Simulation summary

ZrVCuAgGa4 [Pmm2] | r2SCAN+D3(BJ)-ATM (remark: doubtful: it includes the strain energy of another functional's geometry) | energy relative to the composition-weighted average of ZrVCu$_{2}$Ga$_{4}$ and ZrVAg$_{2}$Ga$_{4}$ in their P4mm forms: 33.52 meV per atom